First-principles data

Crystal, Space group, Case, Functional, Computed bandgap [eV], measured
La₂MgTcO₆, P2₁/c, -, r2SCAN, 1.6, -
K3VO4, I-42m, -, HSE06, 5.5, -
Ta₂Re₃O₁₅, R3̄m, -, PBE, 0.0, -
bialkali antimonide CsK₂Sb, -, -, HSE06, 1.6, "band gap 1.0 eV (cubic, AlCu2Mn type, p-type)"
Fe₂Ga₇N₉, P31m, -, r2SCAN+rVV10, 2.0, -
Zn₂ThSiN₄, I4̄2m, -, HSE06, 2.8, -
LiZnBO₃, P1̄, -, HSE06, 5.7, -
La₂PdH₂O₂, Cmce, -, r2SCAN, 1.0, -
CsBaBiSnTe₅, Cmc2₁, -, HSE06, 0.5, -
BaS, P6₃/mmc, -, r2SCAN+rVV10, 2.2, "BaS (rock salt, Fm-3m): band gap 3.78 eV (indirect)"
Ba₃CeNiO₆, R3̄c, -, r2SCAN, 1.6, -
Rb₂TeO₄, I4/mmm, -, HSE06, 3.0, -
L12 Fe3Al, Pm-3m, -, r2SCAN, 0.0, "Fe3Al (Fm-3m): band gap 0 eV (metallic, no gap)"
AgRhP₂Se₆, P3̄1c, -, HSE06, 1.5, -
trirutile-type Al₂TeO₆, -, -, HSE06, 4.2, -
LaCrReO6, F-43m, -, r2SCAN, 0.0, -
Cu₂HfSe₃, C2/m, -, r2SCANh, 1.3, -
KCuS, Pnma, -, HSE06, 2.6, -
Cs₃Au₃Sb₂, R3̄m, start: HSE06, GW (G₀W₀@HSE06), 2.2, -
BaP₃, C2/m, -, HSE06, 0.4, -
Rb₃MnFeSe₄, Cmm2, -, HSE06, 2.1, -
glaserite-type K₃YV₂O₈, -, -, HSE06, 5.0, -
Mn₂Pt₃O₈, C2/m, -, r2SCAN+U+rVV10, 1.7, -
La₂Be₂TiO₇, P2₁, -, DD-r2SCANH with spin-orbit coupling, 6.5, -